Computed values

monoclinic HfO2 (P21/c), Ir on Hf's site, charge 0, spin 1/2, about C1 symmetry, nucleus: Ir with 6 O at 1.94 to 2.13 Å, part of the defect and with the most spin by hybrid DFT (HSE06) (remark: transition-metal guests' couplings missed their lab check; much of the isotropic part may be the PAW potential's error; the PAW potential made test molecules' isotropic parts too large; the orbital term is left out, and may be large; the isotropic part lacks core polarization; in a test radical the isotropic part was over 25% off the all-electron value) => isotropic ¹⁹³Ir hyperfine coupling a -57.4 MHz